Computed values

We ran r²SCAN on PBEsol geometries on amorphous Cu2Al3 (melt-quenched) (remark: a learned potential made the glass) and found that its approximate fractional Cu character of the projected DOS at ε_F is 64 % and its approximate fractional Al character of the projected DOS at ε_F is 36 %.
We ran r²SCAN + T-matrix on Er on Ga's site in wurtzite GaN (P63mc) (neutral) (remark: not checked against measurements) and found that its lowest-lying phonon scattering resonance frequency, phase-shift derived, sharp or broad is 2.6 THz.
We ran HSE06 hybrid DFT on Ag on Si's site in diamond cubic Si (Fd-3m) (charge +1, spin 1, about Cs symmetry, nucleus: Si with 4 Si at 2.35 to 2.38 Å, 6.75 Å from the atom with the most spin, mean of 2 alike) (remark: the ground state is unsure) and found that its atomic spin population (Voronoi partitioning) is 0.022 electrons, its s-projected spin magnetization within the atom's PAW sphere is 0.002 electrons, its p-projected spin magnetization within the atom's PAW sphere is 0.009 electrons and its d-projected spin magnetization within the atom's PAW sphere is 0.001 electrons.
When orthorhombic IrSi (Pnma) (MnP-type, b < a < c, uniaxial tension along [010], all other stress components relaxed) is calculated with RPBE (remark: the same calculation in r2SCAN missed its lab check; in r2SCAN an instability sets in before the peak), the ideal tensile strength σ_ideal at the first Cauchy stress maximum is 20.3 GPa.